According to HSE06, Cs₂KVF₆ (space group R-3m, rhombohedral) has a theoretical band gap of 3.7 eV.
At the r2SCAN+rVV10 level, Ta₂PdSe₄S₂ (space group C2/m, monoclinic) shows a reflectance (450 nm) of 37 %, a reflectance (550 nm) of 35 %, a reflectance (633 nm) of 35 % and a reflectance (650 nm) of 35 %.
According to r²SCAN, BaB₄O₆F₂ (space group Cc, monoclinic) has a shear modulus of 20.0 GPa, a Young's modulus of 50.9 GPa, a Poisson ratio of 0.27, a density of 2.71 g/cm³, a hydrostatic bulk modulus of 25.4 GPa and a universal anisotropy index of 16.
At the r2SCAN with spin–orbit coupling level, C₄H₁₄Br₂N₂O (space group C2/c, monoclinic) shows a valence spin splitting of 0.00 meV, a valence spin splitting coefficient α of 0.00 eV Å, a conduction spin splitting of 0.00 meV and a conduction spin splitting coefficient α of 0.00 eV Å.